Simulation summary

At the r²SCAN+rVV10 level, bixbyite-type Y<sub>2</sub>O<sub>3</sub>(111) with 6.2 HF per nm² adsorbed on the clean surface (1.94 nm² cell) (remark: a rebuilt layer, which a real surface needn't reach; from a provisional projection) shows an initial mean ICOHP of intact O–Y backbonds, surface O later bonded to 1 added H of -4.43 eV and a final-state average ICOHP of the unbroken back bonds to Y of surface O atoms having 1 added H neighbors of -2.53 eV.